With hybrid DFT (HSE06), we obtain for wurtzite mercury sulfide a calculated minimum direct band gap of 0.287 eV. As measured, HgS (hexagonal, P3121) has a band gap of 2.0 eV (300 K).
With EAM (force field), we obtain for the (11-20) surface of AgAl (space group R-3m) (5.8 Å film) a specific surface energy of 1.1 J/m².
With DFT (PBE), we obtain for a neutral V_Cs center (3-fold site) in AgCs₅Se₃ (space group No. 157) (27-atom cell) a total magnetic moment per cell of 0.998 Bohr magnetons and a maximum local spin moment of 0.058 Bohr magnetons.
With DFT (PBEsol), we obtain for the (11-20) face of FeNi (space group No. 187) (6.2 Å film) (remark: doubtful) a density of states within about 0.2 eV of the Fermi energy of 1.066 states/eV per atom and a spin polarization ratio near the Fermi energy of -67.83 %.